With r2SCAN+U, scaled to measurement, we obtain for CaAl2Sb2O7 [R32] (remark: relaxed in a mixed state, so perhaps too high) an Eem(Mn²⁺) from r²SCAN+U of 2.25 eV.
With DFT-r2SCAN, we obtain for the K2CuTaO4 (210) surface [P4/mmm] a specific surface energy of 0.79 J/m².
Calculations on CdZn2Se3 [Cc] with HSE06+D3 yield an E_form of -0.78 eV atom⁻¹.
Calculations on the Th2Co2Tl (010) surface [Cmmm] with DFT-r2SCAN (remark: on the Th side of (010), N next to Th, H to Co and Th) yield a r²SCAN barrier height ΔE‡ for dissociating adsorbed NH3 of 0.60 eV, an E_ads(dissociated NH3, adjacent fragments, r2SCAN) of -1.65 eV and a NH3 dissociation TS energy (r2SCAN) of -0.043 eV.
Calculations on CrVMoO7 [P-1] with r2SCANh yield a calculated bandgap energy of 3.32 eV.
Measurements on Y2Be2SiO7 (P-421m) find a density of 4280 kg/m³. With DFT-r2SCAN, we obtain for Y2Be2SiO7 [P-42_1m] a mass density of 4.42 g/cm^3, an E_hull (compound itself excluded from the hull) of -18 meV atom⁻¹ and a crystal binding energy relative to isolated atoms of 6.80 eV atom⁻¹.
Calculations on the HfSbTe (011) surface [Immm] with the study of adsorption in HSE06 (starting from r2SCAN+rVV10's structures) yield a ΔE_H* (HSE06) of 0.55 eV.
Calculations on Y3GaC [Pm-3m] with r2SCAN+rVV10 yield an E_surf for the lowest-energy termination of the most easily formed face of 1.15 J/m² and a work function of the most stable termination of the lowest-energy surface of 2.84 eV.
Calculations on PrRh2Ge2 [I4/mmm] with DFT-r2SCAN (remark: 4f moments left out) yield a net magnetic moment μ of 0.00 Bohr magnetons per atom.
Calculations on a neutral vacant Al site in LaAg2Al3 [P6/mmm] (under aluminum-rich conditions) with DFT-r2SCAN yield an E_form of 1.20 eV.
With a learned potential, on slabs that it relaxed and DFT didn't, we obtain for Y2PbS [I41/amd] (face: (0 0 1)) an area-weighted surface energy of the Wulff shape (MLIP-relaxed slabs, no DFT relaxation) of 0.73 J/m², an area fraction of the dominant facet family in the Wulff shape (MLIP-relaxed slabs, no DFT relaxation) of 68 %, an equilibrium crystal shape (ECS) flatness (slabs relaxed by ML potential, not DFT) of 1, a Wulff shape elongation (MLIP-relaxed slabs, no DFT relaxation) of 1.08, a Wulff particle sphericity Ψ (surface slabs relaxed by a machine-learning force field, not DFT) of 0.81 and a relative area of the {001} form in the equilibrium morphology (slabs optimised with a machine-learning force field, not by DFT) of 31.6 %.
With DFT-r2SCAN, we obtain for Ca2LaSi4 [Immm] a G-modulus of 50 GPa and a Young's modulus of 121 GPa.
Calculations on the Y3SiS2 (001) surface [Immm] with r2SCAN+rVV10 yield an E_vac − EF of 2.37 eV.
With DFT-r2SCAN, we obtain for Ba2TaN3 [C2/c] a V/N of 20.3 Å³/atom.
Calculations on Cu2HgSiTe3S [Cm] with DFT-HSE06 yield a calculated bandgap energy of 0.80 eV.
With DFT-r2SCAN, we obtain for LaNi2Si [R-3m] a current spin polarisation (positive for majority spin) of 0.00 %, a ħω_p (minimum over directions) of 3.19 eV, an ωp (maximum over directions) of 5.61 eV, a resistivity–mean free path product of 11.9 10⁻¹⁶ Ω m², a minimum ρλ over the transport axes of 9.4 10⁻¹⁶ Ω m² and a ρ0λ along the worst transport axis of 25.9 10⁻¹⁶ Ω m².